bcc Mo(110) with 3.6 Cl atoms per nm², deposited at random and annealed, mean of 2 samples, 112 Å² surface cell
functional: r2SCAN + Boltzmann transport
remark: this method missed its lab check
fraction of drift momentum lost in surface scattering, 1 - p (0 if specular): 0.523
thickness-normalized surface resistivity contribution, Δρ·t per surface, thick film, current-direction average: 5.51 μΩ cm nm
thickness-normalised excess resistivity Δρ·d for one surface of a thick film, current in the [001] direction: 6.03 μΩ cm nm
thickness-normalised excess resistivity Δρ·d for one surface of a thick film, current in the [1-10] direction: 5.00 μΩ cm nm

Al-terminated CsCl-type NiAl(100) with one adsorbed Al atom per cell, 131 Å² surface cell
functional: LAK + Boltzmann transport
remark: the same calculation in r2SCAN missed its lab check on pure metals
fraction of drift momentum lost in surface scattering, 1 - p (0 if specular): 0.279
Δρ·d per surface, thick-film limit: 3.15 μΩ cm nm
σ_diff per defect: 33.8 Å²
increase in ρt over the clean surface, normalized to 1 defect per nm²: 3.82 μΩ cm nm

flat, uncovered fcc-Cu(211) surface without adsorbates, 1×1 surface unit cell
functional: PBEsol + Boltzmann transport
remark: the same calculation in r2SCAN missed its lab check
fraction of drift momentum lost in surface scattering, 1 - p (0 if specular): 0.384
thickness-normalized surface resistivity contribution, Δρ·t per surface, thick film, current-direction average: 4.58 μΩ cm nm
thickness-normalised excess resistivity Δρ·d for one surface of a thick film, current in the [01-1] direction: 3.71 μΩ cm nm
thickness-normalised excess resistivity Δρ·d for one surface of a thick film, current in the [1-1-1] direction: 5.45 μΩ cm nm
complement of the specularity parameter, 1 - p, before structural relaxation (0 for specular scattering): 0.399
surface-scattering contribution to the resistivity–thickness product per surface, thick-film limit, for fully diffuse scattering (p = 0): 11.94 μΩ cm nm

fcc Ir(110) substrate with a thin melt-and-quench TiN coating, overlayer of 45 atoms/nm², configurational average (n = 2), 125 Å² surface supercell
functional: PBEsol + spin-orbit coupling + Boltzmann transport
remark: the same calculation in r2SCAN missed its lab check; a learned potential made the layer; so thin a layer can crystallize, which makes the result depend on the cell
fraction of drift momentum lost in surface scattering, 1 - p (0 if specular): 0.664
thickness-normalized surface resistivity contribution, Δρ·t per surface, thick film, current-direction average: 4.88 μΩ cm nm
thickness-normalised excess resistivity Δρ·d for one surface of a thick film, current in the [1-10] direction: 4.00 μΩ cm nm
thickness-normalised excess resistivity Δρ·d for one surface of a thick film, current in the [001] direction: 5.76 μΩ cm nm